Computed values

tetragonal CuZr₄P (P4/mcc)
functional: DFT-PBEsol
coherence length without defects: 141 nm
product of λ and the phonons' mean square energy: 179 meV²
spread of the superconducting gap over the Fermi surface: 44 %
London penetration depth without defects: 80 nm
logarithmic mean energy of the phonons that couple: 15.7 meV

A15 PbNb₃
functional: DFT-PBEsol
coherence length without defects: 2 nm
product of λ and the phonons' mean square energy: 557 meV²
spread of the superconducting gap over the Fermi surface: 31 %
London penetration depth without defects: 105 nm
logarithmic mean energy of the phonons that couple: 10.4 meV

C15 Pt₂Sr
functional: DFT-PBEsol
coherence length without defects: 463 nm
product of λ and the phonons' mean square energy: 72 meV²
spread of the superconducting gap over the Fermi surface: 58 %
London penetration depth without defects: 53 nm
logarithmic mean energy of the phonons that couple: 11.1 meV

Cu2As (P4/nmm)
functional: DFT-PBEsol
coherence length without defects: 2487 nm
product of λ and the phonons' mean square energy: 87 meV²
London penetration depth without defects: 37 nm
logarithmic mean energy of the phonons that couple: 10.9 meV

B2 HgLi
functional: DFT-PBEsol
coherence length without defects: 1214 nm
product of λ and the phonons' mean square energy: 152 meV²
London penetration depth without defects: 29 nm
logarithmic mean energy of the phonons that couple: 8.0 meV

orthorhombic RhBaSb₂ (Cmcm)
functional: DFT-PBEsol
coherence length without defects: 1553 nm
product of λ and the phonons' mean square energy: 73 meV²
London penetration depth without defects: 67 nm
logarithmic mean energy of the phonons that couple: 10.5 meV

rock-salt CdTe (Fm-3m)
functional: DFT-PBEsol
coherence length without defects: 58 nm
product of λ and the phonons' mean square energy: 53 meV²
spread of the superconducting gap over the Fermi surface: 78 %
London penetration depth without defects: 71 nm
logarithmic mean energy of the phonons that couple: 5.0 meV
depairing current density without defects: 35 MA/cm²

vulcanite CuTe (Pmmn)
functional: DFT-PBEsol
coherence length without defects: 1156 nm
product of λ and the phonons' mean square energy: 45 meV²
spread of the superconducting gap over the Fermi surface: 232 %
London penetration depth without defects: 45 nm
logarithmic mean energy of the phonons that couple: 6.7 meV

Ti3C2As (P63/mmc)
functional: DFT-PBEsol
coherence length without defects: 45 nm
product of λ and the phonons' mean square energy: 1019 meV²
spread of the superconducting gap over the Fermi surface: 50 %
London penetration depth without defects: 62 nm
logarithmic mean energy of the phonons that couple: 28.2 meV

tetragonal ZnBa₂ (I4/mmm)
functional: DFT-PBEsol
coherence length without defects: 392 nm
product of λ and the phonons' mean square energy: 42 meV²
spread of the superconducting gap over the Fermi surface: 65 %
London penetration depth without defects: 67 nm
logarithmic mean energy of the phonons that couple: 7.8 meV

orthorhombic IrTh₂Si₃ (Imm2)
functional: DFT-PBEsol
coherence length without defects: 1248 nm
product of λ and the phonons' mean square energy: 194 meV²
London penetration depth without defects: 77 nm
logarithmic mean energy of the phonons that couple: 14.3 meV

1T-Ta₂CS₂ (P3̄m1)
functional: DFT-PBEsol
coherence length without defects: 470 nm
product of λ and the phonons' mean square energy: 506 meV²
spread of the superconducting gap over the Fermi surface: 50 %
London penetration depth without defects: 61 nm
logarithmic mean energy of the phonons that couple: 18.9 meV

InTe (Fm-3m)
functional: DFT-PBEsol
coherence length without defects: 561 nm
product of λ and the phonons' mean square energy: 61 meV²
spread of the superconducting gap over the Fermi surface: 29 %
London penetration depth without defects: 37 nm
logarithmic mean energy of the phonons that couple: 8.4 meV